CuNdSrS3 (space group Pnma) / r²SCAN / Nd 5d orbital occupancy per atom: 1.9 / Cu 3d orbital occupancy per atom: 9.7 / occupied Cu 3d band center relative to the valence band maximum: -1.72 eV / S 3p orbital occupancy per atom: 5.0 / occupied S 3p band center relative to the valence band maximum: -2.73 eV